Simulation summary

SiH3F* on Mo(111) was studied in detailed balance with unit sticking on optB88-vdW//rev-vdW-DF2 (remark: the same calculation in rev-vdW-DF2 missed its lab check on binding energies; some starts fell apart, so it may be short-lived), where its log10(k_d/s⁻¹) for desorption at 200 °C equals 1.1, its log10(k_d/s⁻¹) for desorption at 300 °C equals 3.7 and its log10(k_d/s⁻¹) for desorption at 400 °C equals 5.5. Within detailed balance with unit sticking on RPBE//rev-vdW-DF2, CH3CH2NHCH3* on Ru(10-15) (remark: the same calculation in rev-vdW-DF2 missed its lab check on binding energies) is found to have a log10(k_d/s⁻¹) for desorption at 200 °C of 11.1, a log10(k_d/s⁻¹) for desorption at 300 °C of 12.1 and a log10(k_d/s⁻¹) for desorption at 400 °C of 12.8.